Calculated properties

According to BEEF-vdW, a (101) slab of Nb4VRu (P4/mmm) (9.0 Å film) has a WF of 3.8 eV.
According to r²SCAN, the (10-10) surface of HfPdNiAl (P63mc) (10.8 Å film) has a WF of 3.9 eV.
At the HSE06 level, a thin (100)-oriented layer of AuIn3 (about 10 Å thick, with Sn for the outermost In) shows a WF of 4.3 eV.
At the r²SCAN level, the (100) surface of Ta8W (I4/mmm) (14.7 Å film) shows a WF of 3.8 eV.